Calculated properties

- M-carbon (C): GFN1-xTB (tight binding) (remark: without LO-TO splitting) highest phonon wavenumber at q = 0 (without LO–TO splitting) 1404 cm-1 [expt.: C (diamond, Fd-3m): highest zone-centre phonon 1332 cm⁻¹ (single crystal, T2g, Raman)]
- hexagonal ZnPd2Y (space group P63/mmc, no. 194): PET-OMAD-S (machine-learned potential) (remark: without LO-TO splitting) highest phonon wavenumber at q = 0 (without LO–TO splitting) 195 cm-1
- triclinic CoMnFe10 (space group P-1, no. 2): PET-OMat-S (machine-learned potential) (remark: without LO-TO splitting) highest phonon wavenumber at q = 0 (without LO–TO splitting) 312 cm-1
- monoclinic Au3Ag2MgBa (space group C2, no. 5): PBEsol (remark: without LO-TO splitting) highest phonon wavenumber at q = 0 (without LO–TO splitting) 258 cm-1
- tetragonal Ta4BaO6 (space group P4/mmm, no. 123): PBEsol (remark: without LO-TO splitting) highest phonon wavenumber at q = 0 (without LO–TO splitting) 595 cm-1
- orthorhombic Ir3SnO8 (space group Immm, no. 71): MACE-MPA-0 (machine-learned potential) (remark: without LO-TO splitting) highest phonon wavenumber at q = 0 (without LO–TO splitting) 675 cm-1
- orthorhombic ordered InP0.4Sb0.6 (space group Imm2, no. 44): PET-OMAD-S (machine-learned potential) (remark: without LO-TO splitting) highest phonon wavenumber at q = 0 (without LO–TO splitting) 310 cm-1
- hexagonal Ag3C (space group P6322, no. 182): PBEsol (remark: without LO-TO splitting) highest phonon wavenumber at q = 0 (without LO–TO splitting) 485 cm-1